First-principles data

ωB97M-V/SMD//B3LYP-D4 with no outer waters gives aqueous C2H8NO⁺ (singlet, protonated at alcohol O and amine N; ligand, in any protonation state: ethanolamine) a HOMO energy level (E_HOMO) of -10.752 eV, a lowest unoccupied MO energy (orbital may be spatially diffuse) of 1.036 eV, a ΔE_solv (continuum model) of -308.7 kJ mol⁻¹ and a total dipole moment (COM origin) of 6.17 D.
ωB97M-V/SMD//B3LYP-D4 with no outer waters gives Ga(NH3)2(H2O)4³⁺ (aq) (octahedral, S = 0) a HOMO energy level (E_HOMO) of -12.607 eV, a lowest unoccupied MO energy (orbital may be spatially diffuse) of 0.121 eV, a ΔE_solv (continuum model) of -1925.1 kJ mol⁻¹ and a total dipole moment (COM origin) of 3.95 D.
ωB97M-V/SMD//B3LYP-D4 with no outer waters predicts that aqueous [Fe(C3H5NO2S)(H2O)3]⁺ (octahedral, sextet, ligand bound by 1 amine N, 1 carboxyl O and 1 thiol S; ligand, in any protonation state: L-cysteinate) (remark: a ligand is largely a radical, so the oxidation state is only formal) has a HOMO energy level (E_HOMO) of -8.915 eV, a lowest unoccupied MO energy (orbital may be spatially diffuse) of -1.688 eV, a ΔE_solv (continuum model) of -398.6 kJ mol⁻¹ and a total dipole moment (COM origin) of 19.34 D.